Simulation summary

With HSE06 on r²SCAN geometries, we obtain for a Ga atom (bonded to 4 O; 3.74 Å from the defect) at an O vacancy (charge 0; the missing O was bonded to 1 In, 1 Ga and 1 Zn; nearest metals Ga at 1.6 Å, Zn at 1.6 Å, In at 1.9 Å, Ga at 3.5 Å and Ga at 3.6 Å) in amorphous InGaZnO4 (cooled at 3 K/ps) (remark: such values missed their lab check; a learned potential made the glass) a ⁷¹Ga quadrupole coupling C_Q (eQV_zz/h) of -26.6 MHz.
With harmonic transition-state theory on optB88-vdW//rev-vdW-DF2, we obtain for the reaction MoCp(CO)2(NO)* → MoCp(CO)2* + NO* on Mo(110) precovered with 4.6 NH per nm² (cell cross-section 1.75 nm^2) (remark: the same calculation in rev-vdW-DF2 missed its lab check on clean surfaces' barriers; an adsorbed state may be short-lived; the saddle has no imaginary mode on a rigid slab; a lower path, on which other bonds change too, may exist; may be too fast, as any rise to the separated fragments isn't counted) a log10 of the rate constant of the forward reaction in s⁻¹ at 200 °C of 4.1, a log10 of the rate constant of the forward reaction in s⁻¹ at 300 °C of 5.6 and a log10 of the rate constant of the forward reaction in s⁻¹ at 400 °C of 6.6.
Calculations on a substitutional platinum atom in C in Fd-3m, cubic (total spin moment of 3 μB in the -1 charge state and 2 μB in the -2 charge state) with DD-r²SCAN (remark: such values missed their lab check) yield a lattice relaxation energy in charge state -1, starting from the relaxed structure of charge state -2 of 0.20 eV, a Huang–Rhys factor on the q = -1 potential energy surface, starting from the q = -2 structure of 7.1, a ħΩ (charge -1, -1/-2 configuration coordinate) of 29 meV, a lattice relaxation energy in charge state -2, starting from the relaxed structure of charge state -1 of 0.20 eV, a Huang–Rhys factor on the q = -2 potential energy surface, starting from the q = -1 structure of 6.9 and a ħΩ (charge -2, -1/-2 configuration coordinate) of 29 meV.
With HSE06, we obtain for niobium substituting for silicon in β-Si3N4 (charge -1, spin 1, about Cs symmetry, nucleus: Si with 4 N at 1.66 to 1.76 Å, 3.03 Å from the atom with the most spin, mean of 2 alike) an integrated spin magnetization in the atom's Voronoi volume of 0.019 electrons, a PAW-sphere s spin population of the atom of 0.003 electrons, a N_p↑ − N_p↓ in the atom's PAW sphere of 0.007 electrons and a d-orbital spin population in the atom's PAW sphere of 0.003 electrons.
With HSE06 ΔSCF on r²SCAN geometries, we obtain for Cd on Ga's site next to interstitial Ga in wurtzite GaN in P63mc (charge 0, atom: Cd with 4 N at 2.12 to 2.29 Å and 1 Ga at 2.71 Å, part of the defect) (remark: such values missed their lab check, which had only other elements) a Cd 3d core-level binding energy shift relative to substitutional Cd on the Ga site in charge state -1 of 1.02 eV.
With DD-PBE0 on HSE06 geometries, we obtain for Pd on Sn's site in rutile SnO2 in P42/mnm (charge -1, spin 1/2, about C2h symmetry, nucleus: O with 1 Pd at 2.04 Å and 2 Sn at 2.05 Å, 2.04 Å from the atom with the most spin, mean of 2 alike) a Fermi contact hyperfine coupling a_iso of ¹⁷O of -20.9 MHz, a uniaxial hyperfine constant b of the oxygen-17 nucleus (A∥ = a + 2b) of -3.43 MHz, an electric quadrupole interaction constant eQV_zz/h of O-17 of 8.02 MHz and an integrated spin magnetization in the atom's Voronoi volume of 0.017 electrons.
With dielectric-dependent r²SCAN hybrid on r²SCAN geometries, we obtain for the perfect screw dislocation in AlAs in F-43m, cubic (slip vector 1/2⟨110⟩, dislocation line ∥ ⟨110⟩, minimum-energy core of those found, 19 Å between the two cores of the dipole) (remark: the same calculation in HSE06 missed its lab check) an energy of the highest occupied state above the bulk valence band maximum, taken over both cores, for a bulk band gap of 2.35 eV of 0.65 eV and a lowest unoccupied state above the bulk valence band maximum, over both dislocation cores, for a bulk band gap of 2.35 eV of 2.09 eV.
With rev-vdW-DF2, we obtain for the H-transfer step from adsorbed COH to the Pt(111) surface, COH* → CO* + H* an O–H distance in the transition state, breaking bond of 1.31 Å, a rigid-slab imaginary frequency at the first-order saddle point, given as a positive number of 1570 cm^-1, a Q_ads^TS (Bader, net) of -0.03 e and a zero-point energy correction to the forward activation energy of -0.17 eV.
Calculations on gallium substituting for indium next to nitrogen substituting for oxygen in cubic In2O3 (lowest-energy structure taken separately for each charge) with HSE06 (remark: the supercell may bias an open shell's anisotropy; its two charges lie on unlike sites or axes; not checked against measurements) yield a Fermi level above E_V at which the stable charge state changes between 0 and -1, for a hydrostatic volume change of -1.5% of 2.066 eV, a Fermi level above E_V at which the stable charge state changes between 0 and -1, for a hydrostatic volume change of +1.5% of 2.036 eV, an ε(0/-1) − E_VBM at -2% (001) biaxial strain, lowest-energy orientation of 2.108 eV, an ε(0/-1) − E_VBM at +2% (001) biaxial strain, lowest-energy orientation of 2.063 eV, a thermodynamic transition level (0/-1) relative to the valence band maximum, uniaxial stress along [110] giving -1% strain, energetically preferred orientation of 2.053 eV and a thermodynamic transition level (0/-1) relative to the valence band maximum, uniaxial stress along [110] giving +1% strain, energetically preferred orientation of 2.063 eV.
Calculations on the reaction Zn(OH)2* → Zn vacancy + Zn(OH)2(g) at a top Zn atom (originally bonded to 5 F) on ZnF2(110) (1.65 nm^2 surface supercell) with HSE06-D3(BJ)//r²SCAN+rVV10 (remark: not checked against measurements) yield a desorption energy of the etching product of 4.07 eV.
Calculations on zinc substituting for germanium in rutile GeO2 in P42/mnm, tetragonal (charge 0, spin 1, about Cs symmetry, nucleus: Ge with 6 O at 1.82 to 1.95 Å, 1.95 Å from the atom with the most spin) with HSE06 (remark: the isotropic part lacks core polarization) yield a smallest-magnitude principal value of the ⁷³Ge hyperfine tensor of 6.37 MHz, a ⁷³Ge A-tensor principal component (second largest in magnitude) of 6.68 MHz and a largest-magnitude principal value of the ⁷³Ge hyperfine tensor of 6.93 MHz.
Calculations on the splitting of adsorbed SiBr3Cl into adsorbed SiBr3 and one chlorine adatom on the silicon-terminated (10-11) plane of hexagonal MoSi2 with optB88-vdW//rev-vdW-DF2 (remark: the same calculation in rev-vdW-DF2 missed its lab check; the surface itself rearranges) yield an activation energy from the adsorbed reactant of 0.84 eV and an E_TS − E(gas-phase reactant) of 0.19 eV.
With RPBE//rev-vdW-DF2, we obtain for N2O adsorbed on the (111) face of rhodium with an existing adlayer of 1.9 EtCp/nm² (cell cross-section 1.57 nm^2) (remark: the same calculation in rev-vdW-DF2 missed its lab check on clean surfaces; the clean surface's cell may differ in width) a coverage-induced change in adsorption energy from the clean surface (positive if weaker) of 0.04 eV.
Calculations on a dangling bond of C3≡Si• type near the Al2O3/4H-SiC(0001) interface (0.9 Å into the 4H-SiC from interface 1, the Si face, (0001), of 4H-SiC against Al2O3, total charge 0, reaction: Si-H + H′2 → Si-H′ + HH′) with HISS (remark: one path at one site in one model; the same calculation in HSE06 missed its lab check) yield an E_a,fwd of 2.06 eV, a reverse barrier of 2.05 eV and an energy change of the reaction (products minus reactants) of 0.01 eV.
With r²SCAN-D4//ωB97X-D3(BJ), we obtain for the reactant complex of the gas-phase abstraction AlCl3 + GeH3 → AlCl2 + GeH3Cl (doublet) (remark: not checked against measurements) a 298 K enthalpy referenced to the isolated reactants of -47.5 kJ mol⁻¹.
Calculations on germanium substituting for iridium in IrSi in Pnma, orthorhombic with r²SCAN (remark: not checked against measurements) yield a solution energy of Ge relative to bulk Ge and bulk Ir of 2.19 eV.